Ga2AlAs3 (Imm2), +3% uniaxial strain along [010] by GFN1-xTB (tight binding) → lowest zone-center optical phonon frequency (negative if imaginary) 62.41 cm⁻¹
delta-tungsten mononitride (P-6m2, hexagonal), -0.5% biaxial strain in the (11-20) plane by PBEsol → lowest zone-center optical phonon frequency (negative if imaginary) 489.4 cm⁻¹